Computed values

grain-boundary diffusion of interstitial F along the Σ3 (111)[11̄0] STGB of CsCl-type NiAl was studied in RPBE (remark: not checked against measurements; some host atoms leave their sites in the lowest form), where its energy of the defect at the boundary minus that of the same defect in bulk NiAl equals -1.50 eV.